First-principles data

crystal	space group	theory	result
Co3Ga	I4/mmm	r2SCAN	states at the Fermi level per eV per atom of its element (Co 3d) 0.61; states at the Fermi level per eV per atom of its element (Ga 4s) 0.047; states at the Fermi level per eV per atom of its element (Ga 4p) 0.25
Te3Se	P4/mmm	r2SCAN+rVV10	states at the Fermi level per eV per atom of its element (Te 5s) 0.029; states at the Fermi level per eV per atom of its element (Te 5p) 0.49; states at the Fermi level per eV per atom of its element (Se 4p) 0.46
Y5AuSn3	P63/mcm	r2SCAN	states at the Fermi level per eV per atom of its element (Y 4d) 0.98; states at the Fermi level per eV per atom of its element (Au 5d) 0.061; states at the Fermi level per eV per atom of its element (Sn 5s) 0.011; states at the Fermi level per eV per atom of its element (Sn 5p) 0.13
Rb2LaF6	P-62m	r2SCAN	states at the Fermi level per eV per atom of its element (La 5d) 0.004; states at the Fermi level per eV per atom of its element (La 4f) 0.004; states at the Fermi level per eV per atom of its element (F 2p) 1.52
LaCu2InSi	P4/nmm	r2SCAN	states at the Fermi level per eV per atom of its element (La 5d) 0.65; states at the Fermi level per eV per atom of its element (La 4f) 0.075; states at the Fermi level per eV per atom of its element (Cu 3d) 0.12; states at the Fermi level per eV per atom of its element (In 5s) 0.034; states at the Fermi level per eV per atom of its element (In 5p) 0.36; states at the Fermi level per eV per atom of its element (Si 3p) 0.35
BaRhZn3	Pm-3m	r2SCAN	states at the Fermi level per eV per atom of its element (Ba 5d) 0.92; states at the Fermi level per eV per atom of its element (Rh 4d) 0.25; states at the Fermi level per eV per atom of its element (Zn 3d) 0.009
Ba7AgSb2O2	I4/mmm	r2SCAN+rVV10	states at the Fermi level per eV per atom of its element (Ba 5d) 0.23; states at the Fermi level per eV per atom of its element (Ag 4d) 0.017; states at the Fermi level per eV per atom of its element (Sb 5s) 0.002; states at the Fermi level per eV per atom of its element (Sb 5p) 0.021; states at the Fermi level per eV per atom of its element (O 2p) 0.003
Sc4InGeC2	P-6m2	r2SCAN	states at the Fermi level per eV per atom of its element (Sc 3d) 0.24; states at the Fermi level per eV per atom of its element (In 5s) 0.071; states at the Fermi level per eV per atom of its element (In 5p) 0.55; states at the Fermi level per eV per atom of its element (Ge 4s) 0.021; states at the Fermi level per eV per atom of its element (Ge 4p) 0.32; states at the Fermi level per eV per atom of its element (C 2p) 0.017